Simulation summary

Task: estimate the OFR2 result for Ta4Mo3Ir [Pmmm, no. 47] ((001) biaxial strain, ε = +2.4%).
Answer: cell volume per atom 16.7 Å3/atom

Task: estimate the PBEsol result for MgZn3O4 [Pm].
Answer: distance from oxygen to the closest atom in its first coordination shell 1.960 angstrom and largest O–ligand distance in the first coordination shell 1.991 angstrom